r²SCAN+rVV10 predicts that a Si atom (in Cl3Si; bonded to 3 Cl, and to O of the surface) of reacted SiCl4 (split into Cl3Si (on Hf and O) and Cl (on Hf)) on bare monoclinic HfO2(-111) (coverage 0.76 per nm²) (remark: other products may be lower) has a shortest Si-Cl bond distance of 2.01 Å, a longest Si-Cl bond distance of 2.08 Å, a bond length between adsorbate Si and surface O of 1.59 Å and a height h above the top non-H atom of the adsorbate-free slab of 1.6 Å. r²SCAN+rVV10 predicts that a Si atom (in Cl2Si; bonded to 2 Cl, and to O and Si of the surface) of reacted SiCl2 (turned into Cl2HOSi (with OH from the slab, on Si)) on SiO2(101) (α-cristobalite, single SiOH: 4.9 nm⁻²) (areal coverage of 0.61 per square nanometer) (remark: other products may be lower) has a shortest Si-Cl bond distance of 2.04 Å, a longest Si-Cl bond distance of 2.05 Å, a bond length between adsorbate Si and surface O of 1.63 Å, a d(Si–Si) to the surface of 2.33 Å and a height h above the top non-H atom of the adsorbate-free slab of 0.8 Å. r²SCAN+rVV10 predicts that a Si atom (bonded to 3 Cl, and to N of the surface) of intact adsorbed Si2Cl6 on clean TiN(100) surface (areal coverage of 0.86 per square nanometer) (remark: partly dissociated, with a bond stretched by over 18%) has a shortest Si-Cl bond distance of 2.36 Å, a longest Si-Cl bond distance of 2.47 Å, a bond length between adsorbate Si and surface N of 1.84 Å and a height h above the top non-H atom of the adsorbate-free slab of 2.1 Å. r²SCAN+rVV10 gives a Si atom (bonded to 4 Cl, and to 2 O of the surface) of intact adsorbed SiCl4 on a-InGaZnO4 (6.9 OH/nm²) (areal coverage of 0.86 per square nanometer) (remark: one small patch, and a learned potential made the glass; the surface is metastable, as it has a lower form; at best metastable, as a reacted form is lower) a shortest Si-Cl bond distance of 2.14 Å, a longest Si-Cl bond distance of 2.33 Å, a closest Si–O contact distance to the surface of 1.77 Å, a longest Si–O bond length to the surface of 1.83 Å and a height h above the top non-H atom of the adsorbate-free slab of -0.2 Å.